Computed values

The reaction O-H* + Ru(EtCp)2 → O-Ru(EtCp)* + EtCpH (Ru(EtCp)2 = bis(ethylcyclopentadienyl)ruthenium) at a full inhibitor layer of (tert-butyl)(dimethylamino)dimethylsilane (bound by SiMe2(tBu)(NMe2) + H* → SiC6H15* + C2H7N; 2.1 per nm²), less one molecule per cell, on a-SiO2 (4.1 OH/nm²) (1.45 nm² cell, gas at 10 Pa) was studied in transition-state theory on rev-vdW-DF2//r2SCAN+rVV10 (remark: not checked against measurements; a higher saddle may lie on the way; an unconfirmed saddle; one patch of a glass that a learned potential made; the slab has a lower form; with estimated vibrations), where its Arrhenius activation energy at 250 °C, relative to the adsorbed state equals 2.40 eV, its base-10 logarithm of the unimolecular rate constant from the adsorbed state in s⁻¹ at 250 °C equals -12.0, its base-10 logarithm of the reverse rate coefficient in s⁻¹ at 250 °C equals 8.8 and its log10 of the reactive sticking probability at 250 °C equals -23.7.